We ran r2SCAN+rVV10 on a polar o-phase (Pca21) ZrO$_2$ (111) film with 5 layers of metal ions and vacuum on both sides (polar axis c, in-plane lattice relaxed, with areas as cut, with 1 × (OH⁻ added on the positive face and H⁺ added on the negative face) per 46 Å² cell) (remark: not checked against measurements) and found that its bulk-normalized polar displacement at the slab center (component along the bulk polarization) is 108 %, its abs. IP polar displacement, cations vs. anions, film center is 0.248 Å and its cation off-centring towards the positive face, measured relative to the anions at the film centre is 0.189 Å.
When a polar o-phase (Pca21) Hf$_{0.5}$Zr$_{0.5}$O$_2$ (011) film with 8 layers of metal ions and vacuum on both sides (polar axis c, Hf and Zr in alternate planes, with 1 × (O replaced by N on the positive face and H⁺ added on the negative face) per 37 Å² cell) is calculated with r2SCAN+rVV10 (remark: not checked against measurements), the bulk-normalized polar displacement at the slab center (component along the bulk polarization) is 102 %, the abs. IP polar displacement, cations vs. anions, film center is 0.207 Å and the cation off-centring towards the positive face, measured relative to the anions at the film centre is 0.208 Å.
We ran r2SCAN+rVV10 on a polar o-phase (Pca21) HfO$_2$ (101) film with 4 layers of metal ions and vacuum on both sides (polar axis c, bare) (remark: not checked against measurements) and found that its bulk-normalized polar displacement at the slab center (component along the bulk polarization) is 50 %, its abs. IP polar displacement, cations vs. anions, film center is 0.187 Å and its cation off-centring towards the positive face, measured relative to the anions at the film centre is 0.021 Å.